Computed values

compound; space group; method; result
Ti6C3O4; C2/m; r2SCAN+rVV10; net magnetic moment 0.00 μB per atom
LaRu2In2B; #123; anisotropic Eliashberg theory in r2SCAN; superconducting temperature by anisotropic Eliashberg theory in r2SCAN 0.0 K
RaIF; #129; r2SCAN; electronic permittivity 3.46
NaInPb6; #187; isotropic Eliashberg theory in PBEsol; superconducting temperature by isotropic Eliashberg theory 3.8 K